With harmonic transition-state theory on RPBE//rev-vdW-DF2, we obtain for the surface step Rh(acac)3* → Rh(acac)2* + acac* on a slab of Rh(111) carrying 3.8 preadsorbed CO per nm² (1.57 nm² cell, acac: acetylacetonate) (remark: DFT didn't follow the whole path; may be too fast, as any rise to the separated fragments isn't counted; the reactant is unbound in this method, so this means little) a log10 of the forward rate constant in s⁻¹ (200 °C) of 0.6, a log10 of the forward rate constant in s⁻¹ (300 °C) of 2.9 and a log10 of the forward rate constant in s⁻¹ (400 °C) of 4.5.
Calculations on SiH2I2(ads) → SiHI2(ads) + H(ads) on tetragonal WSi2(112) (Si termination, Si precoverage 14.5 nm⁻²) (1.24 nm² cell) with harmonic transition-state theory on RPBE//rev-vdW-DF2 (remark: the surface itself rearranges; the layer rearranges into a lower form than its reference; an adsorbed state may be short-lived; the search may have missed a lower arrangement of the layer; the reactant is unbound in this method, so this means little) yield a log10 of the forward rate constant in s⁻¹ (200 °C) of 7.7, a log10 of the forward rate constant in s⁻¹ (300 °C) of 8.5 and a log10 of the forward rate constant in s⁻¹ (400 °C) of 9.1.
With harmonic transition-state theory on r2SCAN+rVV10//rev-vdW-DF2, we obtain for the elementary step CH3OH* → CH3* + OH* over Al/Cu-terminated η2-CuAl(001) with lattice axes ordered b < c < a (remark: the same calculation in rev-vdW-DF2 missed its lab check on barriers) a log10 of the forward rate constant in s⁻¹ (200 °C) of 1.1, a log10 of the forward rate constant in s⁻¹ (300 °C) of 3.2, a log10 of the forward rate constant in s⁻¹ (400 °C) of 4.8, a log10 of the backward rate constant in s⁻¹ (300 °C, per site at unit coverages) of -11.6 and a log10 of the reaction probability per collision from the gas (300 °C) of -3.7.
With harmonic transition-state theory on RPBE//rev-vdW-DF2, we obtain for surface decomposition of CH3CH(CH2)CH3* to CH3C(CH2)CH3* + H* on the Al termination of NiAl(100) (remark: the barrier may be too low, as DFT didn't follow the whole path) a log10 of the forward rate constant in s⁻¹ (200 °C) of 5.3, a log10 of the forward rate constant in s⁻¹ (300 °C) of 6.7, a log10 of the forward rate constant in s⁻¹ (400 °C) of 7.6 and a log10 of the backward rate constant in s⁻¹ (300 °C, per site at unit coverages) of 5.2.